At the optB88-vdW//rev-vdW-DF2 level, COOH/Ru(0001) precovered with cod at a density of 1.3 nm⁻² (1.59 nm² cell, cod: 1,5-cyclooctadiene) (remark: the same calculation in rev-vdW-DF2 missed its lab check on clean surfaces; the clean surface's cell may differ in width) shows a shift in adsorption energy vs. the clean surface (positive if weaker) of -0.15 eV.